Computed values

Ga2PdIr in P4/mmm | r2SCAN meta-GGA | DOS(E_F) 0.26 per eV per atom
ZnLa2Si3 in P-6m2 | r2SCAN meta-GGA | DOS(E_F) 0.20 per eV per atom
CaAu2In in Fm-3m | r2SCAN meta-GGA | DOS(E_F) 0.36 per eV per atom
CoFeMn2P2 in Pmc21 | r2SCAN meta-GGA | DOS(E_F) 0.44 per eV per atom
Ra5Al5Pb in P-6m2 | r2SCAN meta-GGA | DOS(E_F) 0.37 per eV per atom
Sn4Pd4Sr in I4/m | r2SCAN meta-GGA | DOS(E_F) 0.18 per eV per atom
GaZn4Ag5 in P4/mmm | r2SCAN meta-GGA | DOS(E_F) 0.23 per eV per atom
OsSi in Pm-3m | r2SCAN meta-GGA | DOS(E_F) 0.13 per eV per atom
InBa2Si in Amm2 | r2SCAN meta-GGA | DOS(E_F) 0.48 per eV per atom
Au6AgPd5 in Cmmm | r2SCAN meta-GGA | DOS(E_F) 0.35 per eV per atom
Sn2Rh5Ge in Pbam | r2SCAN meta-GGA | DOS(E_F) 0.83 per eV per atom
AuCu4Pd in F-43m | r2SCAN meta-GGA | DOS(E_F) 0.48 per eV per atom
CaW2B6 in Immm | r2SCAN meta-GGA | DOS(E_F) 0.29 per eV per atom
Pd5ScLaSi2 in P4/mmm | r2SCAN meta-GGA | DOS(E_F) 0.34 per eV per atom
BiPd6Ba2Sb in C2/m | r2SCAN+rVV10 | DOS(E_F) 0.43 per eV per atom
CoYGe3 in Cmmm | r2SCAN meta-GGA | DOS(E_F) 0.51 per eV per atom